Simulation summary

Sc3S4 (#65)
functional: r2SCAN+rVV10
magnetization M: 0.00 μB per atom

Ti2TaMoC4 (P2/m)
functional: PBEsol
shear elastic modulus: 216 GPa
Young modulus: 525 GPa

W3NbSn3LaO16 (#1)
functional: r2SCAN
magnetization M: 0.00 μB per atom

Hf3C2N (#12)
functional: r2SCAN
formation energy per atom: -1.43 eV/atom